RPBE//rev-vdW-DF2 predicts that an adlayer of CO on Rh(100) (1.16 nm² cell) has a mean energy of adsorption per adsorbed species at 12.0 nm⁻² (more negative = stronger binding, zero = unbound) of -1.27 eV and a mean energy of adsorption per adsorbed species at 13.8 nm⁻² (more negative = stronger binding, zero = unbound) of -1.11 eV. r2SCAN+rVV10//rev-vdW-DF2 predicts that CH3 overlayer on Ir(100) (in-plane cell area 1.19 nm²) (remark: at best metastable in rev-vdW-DF2; a forced packing, past saturation) has a mean energy of adsorption per adsorbed species at 13.4 nm⁻² (more negative = stronger binding, zero = unbound) of -1.21 eV. RPBE//rev-vdW-DF2 predicts that an adlayer of AlCl on Al-terminated Ni2Al3(10-11) (1.21 nm² cell) (remark: not checked against measurements) has a mean energy of adsorption per adsorbed species at 0.8 nm⁻² (more negative = stronger binding, zero = unbound) of -2.11 eV, a mean energy of adsorption per adsorbed species at 5.8 nm⁻² (more negative = stronger binding, zero = unbound) of -1.73 eV, a mean energy of adsorption per adsorbed species at 8.3 nm⁻² (more negative = stronger binding, zero = unbound) of -1.53 eV and a mean energy of adsorption per adsorbed species at 9.9 nm⁻² (more negative = stronger binding, zero = unbound) of -1.35 eV. optB88-vdW//rev-vdW-DF2 gives an AlCl adlayer on Al-terminated D0₂₃ ZrAl3(110) (in-plane cell area 1.47 nm²) (remark: not checked against measurements) a mean energy of adsorption per adsorbed species at 0.7 nm⁻² (more negative = stronger binding, zero = unbound) of -1.75 eV, a mean energy of adsorption per adsorbed species at 2.7 nm⁻² (more negative = stronger binding, zero = unbound) of -1.97 eV, a mean energy of adsorption per adsorbed species at 4.1 nm⁻² (more negative = stronger binding, zero = unbound) of -1.95 eV, a mean energy of adsorption per adsorbed species at 5.4 nm⁻² (more negative = stronger binding, zero = unbound) of -1.96 eV, a mean energy of adsorption per adsorbed species at 6.8 nm⁻² (more negative = stronger binding, zero = unbound) of -1.92 eV and a mean energy of adsorption per adsorbed species at 8.2 nm⁻² (more negative = stronger binding, zero = unbound) of -1.87 eV. r2SCAN+rVV10//rev-vdW-DF2 gives the (0001) facet of Ti5Si3, Si/Ti-terminated, with adsorbed NO (in-plane cell area 1.44 nm²) (remark: not checked against measurements; run without spin, with rev-vdW-DF2's change with spin added) a mean energy of adsorption per adsorbed species at 2.1 nm⁻² (more negative = stronger binding, zero = unbound) of -4.68 eV, a mean energy of adsorption per adsorbed species at 2.8 nm⁻² (more negative = stronger binding, zero = unbound) of -4.18 eV and a mean energy of adsorption per adsorbed species at 3.5 nm⁻² (more negative = stronger binding, zero = unbound) of -3.88 eV. r2SCAN+rVV10//rev-vdW-DF2 gives the (110) facet of RuAl, Al/Ru-terminated, with adsorbed NH3 (in-plane cell area 1.01 nm²) (remark: not checked against measurements; the slab's lower magnetic state isn't used) a mean energy of adsorption per adsorbed species at 1.0 nm⁻² (more negative = stronger binding, zero = unbound) of -1.17 eV, a mean energy of adsorption per adsorbed species at 2.0 nm⁻² (more negative = stronger binding, zero = unbound) of -1.11 eV, a mean energy of adsorption per adsorbed species at 3.0 nm⁻² (more negative = stronger binding, zero = unbound) of -1.03 eV, a mean energy of adsorption per adsorbed species at 3.9 nm⁻² (more negative = stronger binding, zero = unbound) of -0.94 eV, a mean energy of adsorption per adsorbed species at 4.9 nm⁻² (more negative = stronger binding, zero = unbound) of -0.85 eV and a mean energy of adsorption per adsorbed species at 5.9 nm⁻² (more negative = stronger binding, zero = unbound) of -0.78 eV.